First-principles data

Task: estimate the SCAN result for CdGa4As4S (space group R3m) (remark: doubtful: it includes the strain energy of another functional's geometry).
Answer: heat of formation -0.4 eV/atom

Q: What does DFT (PBE) give for ScNbB2 (space group Pmc2_1) (remark: doubtful: it includes the strain energy of another functional's geometry)?
A: The heat of formation is -0.6 eV/atom.

Q: What does SevenNet-l3i5 (machine-learned potential) give for GaAlNSb (space group P3m1)?
A: The heat of formation is -0.3 eV/atom.

Task: estimate the DFT (PBE) result for Hf3ZrCN3 (space group R3m).
Answer: heat of formation -1.6 eV/atom

Task: estimate the DFT (PBEsol) result for ordered Sn0.5Si0.5O2 (space group C222_1) (remark: doubtful: it includes the strain energy of another functional's geometry).
Answer: heat of formation -2.0 eV/atom

Q: What does rev-vdW-DF2 give for InB3N4 (space group Imm2) (remark: doubtful: it includes the strain energy of another functional's geometry)?
A: The heat of formation is -0.1 eV/atom.

Q: What does DFT (PBEsol) give for Gd2SeO (space group R-3m)?
A: The heat of formation is -2.4 eV/atom.

Task: estimate the SevenNet-l3i5 (machine-learned potential) result for CaZnH4 (space group Cmmm) (remark: doubtful: it relaxed to a cell whose proportions differ from the given one's by over 8%).
Answer: heat of formation -0.1 eV/atom